| Formula | Space group | System | Theory | Surface energy [J/m2] |
|---|---|---|---|---|
| Gd$_6$MoO$_{12}$ | #148 | (21$\bar{3}$4) surface plane, terminated by GdO$_2$ over Gd$_4$MoO$_8$ | r2SCAN meta-GGA | 1.15 |
| CaAg$_2$ | #74 | (1 0 1) surface plane, terminated by 2 Ag over Ca | r2SCAN meta-GGA | 0.95 |
| alpha-NaSbS$_2$ | - | (1 1 0) surface plane, terminated by Na over S | r2SCAN meta-GGA | 0.23 |
| K$_2$TiF$_6$ | #164 | (01$\bar{1}$1) surface plane, terminated by 2 F over F | r2SCAN meta-GGA | 0.22 |
| C$_8$H$_8$DyNO$_9$ | #2 | (1 0 0) surface plane, terminated by H (out of HO) over H, H, O (out of HO) and CH | r2SCAN+rVV10 | 0.21 |
| K$_2$PtTe$_2$ | #71 | (0 0 1) surface plane, terminated by K over PtTe$_2$ | r2SCAN+rVV10 | 0.50 |
| Ta$_2$PtS$_6$ | #12 | (4 0 $\bar{1}$) surface plane, terminated by S over S, Ta, S and Pt | r2SCAN+rVV10 | 0.35 |
| Sr$_4$FeSbO$_8$ | #65 | (1 1 0) surface plane, terminated by half a plane of Fe over Sr | r2SCAN+U | 1.18 |
| primitive tetragonal YRh$_4$B$_4$ | - | (1 0 1) surface plane, terminated by B over half a plane of Y and Rh | r2SCAN meta-GGA | 2.14 |
| LaP7 | P21/c | (011) surface, ending in half a plane of P over 2 P and LaP2 | r2SCAN meta-GGA | 0.83 |
| Ca$_5$As$_3$ | #193 | (10$\bar{1}$1) surface plane, terminated by half a plane of Ca over As | r2SCAN+rVV10 | 0.91 |
| UNi$_2$Ge$_2$ | #139 | (1 0 3) surface plane, terminated by Ni over Ge | r2SCAN meta-GGA | 1.22 |
| strontium fluorapatite (Sr$_5$(PO$_4$)$_3$F) | - | (0001) surface plane, terminated by half a plane of Sr over 3 O | r2SCAN meta-GGA | 0.67 |
| La4Ni2Zn3 | P2/m | (001) surface, ending in Zn over La | r2SCAN meta-GGA | 1.00 |
| C$_6$H$_5$Br$_3$Se | #15 | (0 2 1) surface plane, terminated by H (out of HBr) over half a plane of C$_2$H$_2$Br$_2$, H, C, C, Br (out of HBr) and H | r2SCAN+rVV10 | 0.15 |
| Sr$_5$As$_2$OS | #123 | (1 0 1) surface plane, terminated by half a plane of Sr$_2$O over Sr | r2SCAN+rVV10 | 0.94 |